Simulation summary

Within r²SCAN, RbTl2Ga3F12 in R-3m is found to have an E_form of -2.76 eV/atom.